First-principles data

Crystal & Case & Functional & Remark & Result \\
\hline
a (111) superlattice of rock-salt MgO and BeO & 5 and 1 cation planes in turn, stress-free, space group C2/m & r²SCAN+rVV10 & not checked against measurements & effective coordination number of Be 3.6; largest displacement of Be from its ideal site 0.88 Å; largest displacement of O from its ideal site 0.75 Å \\
(Be + F)-doped rutile TiO2 (8-f.u. cell, 1 Ti replaced with Be, 2 O replaced with F) & minimum-energy configuration among those examined, no residual stress, sp. gr. Cm & r²SCAN+rVV10 & not checked against measurements & effective coordination number of Be 3; largest displacement of Be from its ideal site 0.95 Å; largest displacement of O from its ideal site 0.08 Å; largest displacement of F from its ideal site 0.14 Å \\
Be-doped m-HfO2 (P21/c), 3.12 cat% Be, with 1.56% compensating O vacancies & εxx = εyy = -2% referred to the polar phase's (001) plane, this phase's own lowest-energy orientation, one SQS realization, Hf31BeO63 & r²SCAN+rVV10 & - & effective coordination number of Be 2.9; mean bond length of Be 1.564 Å; effective coordination number of Hf 6.6; mean bond length of Hf 2.106 Å; effective coordination number of O 3.2; mean bond length of O 2.079 Å \\
coherent, periodic multilayer of rock-salt-type MgO and BeO with layers parallel to (111) & 2 then 1 cation planes per repeat, zero-stress cell, Pc (No. 7) & r²SCAN+rVV10 & not checked against measurements; the rock-salt cell is probably only metastable; the rock-salt cell is far from its ideal form; functionals give different space groups & effective coordination number of Be 2.9; largest displacement of Be from its ideal site 1.07 Å; largest displacement of O from its ideal site 0.36 Å \\
tetragonal (P42/nmc) Hf0.5Zr0.5O2 with Be on 3.12% of the cation sites and compensating vacancies on 1.56% of the O sites & stress-free, one quasi-random Zr16Hf15BeO63 cell & r²SCAN+rVV10 & - & effective coordination number of Be 3.9; mean bond length of Be 1.667 Å; effective coordination number of Hf 6.5; mean bond length of Hf 2.126 Å; effective coordination number of Zr 6.5; mean bond length of Zr 2.146 Å \\
Be-doped m-Hf0.5Zr0.5O2 (P21/c), 3.12 cat% Be, with 1.56% compensating O vacancies & εxx = εyy = -2% referred to the polar phase's (001) plane, this phase's own lowest-energy orientation, one SQS realization, Zr16Hf15BeO63 & r²SCAN+rVV10 & - & effective coordination number of Be 3.0; mean bond length of Be 1.560 Å; effective coordination number of Hf 6.6; mean bond length of Hf 2.107 Å; effective coordination number of Zr 6.6; mean bond length of Zr 2.119 Å \\
vacancy-compensated Be-doped Hf0.5Zr0.5O2 in the antipolar Pbca structure, 9.38% Be on cation sites, 4.69% V_O on O sites & fully relaxed Zr15Hf14Be3O61 supercell, one special quasi-random structure & r²SCAN+rVV10 & - & effective coordination number of Be 3.0; mean bond length of Be 1.563 Å; effective coordination number of Hf 6.5; mean bond length of Hf 2.116 Å; effective coordination number of Zr 6.6; mean bond length of Zr 2.141 Å \\